Simulation summary

[transition-state theory on optB88-vdW//r²SCAN+rVV10] a-HfO₂ slab with 6.7 surface OH per nm², reaction O-H* + HfCpCl3 → O-HfCl3* + CpH (HfCpCl3 = trichloro(cyclopentadienyl)hafnium) at a full inhibitor layer of acetic acid (bound by AcOH + OH* → C2H3O2* + H2O; 6.7 per nm²), less one molecule per cell,, cell footprint 1.19 nm², gas pressure set to 10 Pa (remark: not checked against measurements; a lower path may exist; a surface atom is drawn up, over an unknown barrier; an unconfirmed saddle; one patch of a glass that a learned potential made; the top may be a constrained point on the way into the layer; with estimated vibrations): k_B T² d ln k/dT for the reaction from the adsorbed state at 250 °C = 1.73 eV, log10 of the first-order rate constant for reaction of the adsorbed species, in s⁻¹, at 250 °C = -3.6, log10 of the reverse rate constant in s⁻¹ at 250 °C = 0.9, lg of the reactive collision probability at the surface at 250 °C = -10.2